DFT results

Within r2SCAN+rVV10, MoCl5 adsorbed on a full inhibitor layer of (dimethylamino)trimethylsilane (bound by SiMe3(NMe2) + H* → SiC3H9* + C2H7N; 3.1 per nm²), less one molecule per cell, on m-HfO$_2$($\bar{1}$11) with surface hydroxyls present as bridging OH (2.3 nm⁻²) and terminal OH (2.3 nm⁻²) (lateral cell area: 1.31 nm²) (remark: the reference layer relaxed to a lower form) is found to have a shortest distance from the molecule's Cl to the surface's Hf of 2.56 Å, a shortest distance from the molecule's Mo to the surface's O of 2.02 Å, a height of the precursor's Mo above the undisturbed layer's top heavy atom of -1.7 Å and a net Bader charge of the adsorbed molecule of -0.35 e.

Within transition-state theory on rev-vdW-DF2//r2SCAN+rVV10, the reaction MoO2Cl2 → MoO2Cl* + Cl* at a full inhibitor layer of CF3C2H4SH (bound by CF3C2H4SH → C3H4SF3* + ½ H2; 5.9 per nm²) on Mo(110) (clean surface) (A = 1.54 nm², P = 10 Pa) (remark: not checked against measurements; from a constrained structure, not a true saddle; its electronic state is in doubt; the inhibitors move aside, over an unknown barrier; the rate leaves out the wait in a deeper state, so may be far too fast; the top may be a constrained point on the way into the layer; with estimated vibrations) is found to have a Arrhenius activation energy of the reaction from the adsorbed state (400 °C) of 3.48 eV and a log10 of the rate constant of the reaction from the adsorbed state in s⁻¹ (400 °C) of -13.9.

The reaction Ru(EtCp)2 → C14H17Ru* + H* (by C-H scission; Ru(EtCp)2 = bis(ethylcyclopentadienyl)ruthenium) at a full inhibitor layer of acetylacetone (enol) (bound by Hacac + OH* → C5H7O2* + H2O; 2.5 per nm²), less one molecule per cell, on disordered RuO$_2$ adlayer on Ru(0001) with surface OH coverage of 3.8 per nm² (model of native RuOx on Ru) (A = 1.57 nm², P = 10 Pa) was studied in transition-state theory on r2SCAN+rVV10 (remark: not checked against measurements; one patch of a glass that a learned potential made; the product can fall back, so it assumes a further step that takes 1 s; with estimated vibrations), where its log10 of the net rate per site in s⁻¹, ignoring competing reactions (150 °C) equals -9.2, its log10 of the net rate per site in s⁻¹, ignoring competing reactions (250 °C) equals -10.0 and its log10 of the net rate per site in s⁻¹, ignoring competing reactions (350 °C) equals -10.7.

Bis(cyclopentadienyl)nickel adsorbed on a full inhibitor layer of aniline (bound by aniline → C6H6N* + ½ H2; 4.5 per nm²) on clean TiN(100) surface (lateral cell area: 1.78 nm²) was studied in r2SCAN+rVV10 (remark: its electronic state is in doubt), where its shortest distance from the molecule's C to an inhibitor's H equals 2.65 Å, its height of the precursor's Ni above the undisturbed layer's top heavy atom equals 3.5 Å and its net Bader charge of the adsorbed molecule equals 0.01 e.

The reaction O-H* + Mn(iPr-amd)2 → O-Mn(iPr-amd)* + HiPr-amd (Mn(iPr-amd)2 = bis(N,N'-diisopropylacetamidinato)manganese) on SiOCH, modeled as methylated amorphous SiO$_2$ with 2.8 Si-CH$_3$ and 1.4 OH per nm² (A = 1.45 nm², P = 10 Pa) was studied in transition-state theory on HSE06-D3(BJ)//r2SCAN+rVV10 (remark: r2SCAN+rVV10 missed its lab check on sticking probabilities; an upper limit; no saddle was found; one patch of a glass that a learned potential made; the slab may have a lower form), where its log10 of the net rate per site in s⁻¹, ignoring competing reactions (150 °C) equals 4.1, its log10 of the net rate per site in s⁻¹, ignoring competing reactions (250 °C) equals 4.1, its log10 of the net rate per site in s⁻¹, ignoring competing reactions (350 °C) equals 4.1 and its log10 of the net rate per site in s⁻¹, ignoring competing reactions (450 °C) equals 4.0.

The reaction [C8H17O3P]H* + Hf(NMe2)4 → [C8H17O3P]Hf(NMe2)3* + HNMe2 (Hf(NMe2)4 = tetrakis(dimethylamido)hafnium) at a full inhibitor layer of octylphosphonic acid (bound by OctPO3H2 + NH2* → PC8H18O3* + NH3; 4.3 per nm²) on amorphous Si3N4 with 4.3 NH2 and 4.3 NH per nm² (1.16 nm² cell, gas at 10 Pa) was studied in transition-state theory on optB88-vdW//r2SCAN+rVV10 (remark: not checked against measurements; from a constrained structure, not a true saddle; its edge-sharing tetrahedra may be unusually reactive; one patch of a glass that a learned potential made; the slab has a lower form; with estimated vibrations), where its Arrhenius activation energy of the reaction from the adsorbed state (250 °C) equals 4.33 eV, its log10 of the rate constant of the reaction from the adsorbed state in s⁻¹ (250 °C) equals -33.2 and its log10 of the reaction probability per collision (250 °C) equals -45.1.

Within r2SCAN+rVV10, the reaction [C6H6N]* + CoCp(CO)2 → C5H5* + [C6H6N]Co(CO)2 (CoCp(CO)2 = dicarbonyl(cyclopentadienyl)cobalt) at a full inhibitor layer of aniline (bound by aniline → C6H6N* + ½ H2; 5.4 per nm²), less one molecule per cell, on Cu(111) (clean surface) (lateral cell area: 1.48 nm²) (remark: not checked against measurements) is found to have a reaction energy (from the separated reactants to the separated products) of 1.71 eV.

Within transition-state theory on r2SCAN+rVV10, the reaction MoCl5 → MoCl4* + Cl* at a full inhibitor layer of (3-aminopropyl)triethoxysilane (bound by APTES → SiC7H18NO2* + C2H5O*; 1.3 per nm²), less one molecule per cell, on W(110) (clean surface) (A = 1.48 nm², P = 10 Pa) (remark: not checked against measurements; other bonds change too; the product can fall back, so it assumes a further step that takes 1 s; with estimated vibrations) is found to have a log10 of the net rate per site in s⁻¹, ignoring competing reactions (250 °C) of 4.0, a log10 of the net rate per site in s⁻¹, ignoring competing reactions (400 °C) of 3.6 and a log10 of the net rate per site in s⁻¹, ignoring competing reactions (550 °C) of 3.2.

Within rev-vdW-DF2//r2SCAN+rVV10, the reaction imidazole → N2C3H3* + H* (by N-H scission) on bare Ru(0001) (1.01 nm² cell) (remark: r2SCAN+rVV10 missed its lab check on barriers) is found to have an activation barrier (from the adsorbed state) of 0.73 eV and a transition-state energy (relative to the separated reactants) of -0.97 eV.

The reaction [C6H5N]H* + Hf(NMe2)4 → [C6H5N]Hf(NMe2)3* + HNMe2 (Hf(NMe2)4 = tetrakis(dimethylamido)hafnium) at a full inhibitor layer of aniline (bound by aniline + OH* → C6H6N* + H2O; 3.3 per nm²) on hydroxylated hexagonal La$_2$O$_3$(0001) (10.0 OH/nm²) (A = 1.20 nm², P = 10 Pa) was studied in transition-state theory on rev-vdW-DF2//r2SCAN+rVV10 (remark: not checked against measurements; a higher saddle may lie on the way; an unconfirmed saddle; other bonds change too; the slab has a lower form; the surface has many forms, and lower ones may exist; the true top may be higher; with estimated vibrations), where its Arrhenius activation energy of the reaction from the adsorbed state (250 °C) equals 1.60 eV, its log10 of the rate constant of the reaction from the adsorbed state in s⁻¹ (250 °C) equals -5.0 and its log10 of the reaction probability per collision (250 °C) equals -22.1.